Calculated properties

PW91 run on Ge2MoCrTe6, 2D form finished: ionization potential = 5.13 eV
HSE06 run on ordered Ge0.5Sn0.5Se2, 2D form, +1.6% biaxial strain in its plane finished: ionization potential = 6.37 eV
HSE06 run on VSSe, sheet finished: ionization potential = 6.44 eV
PBEsol run on Ge2PBr, sheet, -1% biaxial strain in its plane finished: ionization potential = 5.27 eV